{"compound": "BeO2Zn", "space_group": "I-42d, #122", "system": "(101) surface plane, top layer a half layer of O, then Zn", "method": "r2SCAN meta-GGA", "γ_surf [J/m²]": 1.76}
{"compound": "ZnBe3Se4", "space_group": "P-43m", "system": "Al on Be's site, in the growth that favours it most", "method": "r2SCAN with HSE06 band edges", "defect formation energy at the valence band maximum (q = +1) [eV]": -1.47, "defect formation energy at the valence band maximum (q = -1) [eV]": 5.18}
{"compound": "GaIrS", "space_group": "Pmn2_1, #31", "system": "(011) surface plane, top layer a half layer of Ga, then S", "method": "r2SCAN meta-GGA", "workfunction [eV]": 4.25}
{"compound": "ilmenite-type NiMnO3", "space_group": "R-3", "system": "(01-12) surface, ending in O over O and Ni, from the bulk band edges", "method": "HSE06 hybrid DFT", "electron affinity [eV]": 4.07}
{"compound": "GaNO2Zn2", "space_group": "Cmc2_1, #36", "system": "thulium dopant on a zinc site (Tm(Zn))", "method": "r2SCAN with HSE06 band edges", "remark": "4f levels left out", "(+1/0) CTL above the VBM [eV]": 2.61, "(+1/0) CTL below the CBM [eV]": 0.03}
{"compound": "N2TeTh2", "space_group": "I4/mmm, #139", "system": "(101) surface plane, top layer Th, then N, from the bulk band edges", "method": "r2SCAN meta-GGA", "ionization energy [eV]": 3.05}
{"compound": "Ag4Rb2S3", "space_group": "C2/m, #12", "system": "chlorine dopant on a sulfur site (Cl(S)), site multiplicity 4, Wyckoff letter i, coordinates 0.36, 0, 0.46", "method": "DD-RSH-CAM", "(+1/0) CTL above the VBM [eV]": 1.37, "(+1/0) CTL below the CBM [eV]": 0.02}
{"compound": "CaO6Si2Zn clinopyroxene", "system": "aluminum dopant on a zinc site (Al(Zn))", "method": "HSE06 hybrid DFT", "(+1/-1) CTL above the VBM [eV]": 5.61, "(+1/-1) CTL below the CBM [eV]": 0.56}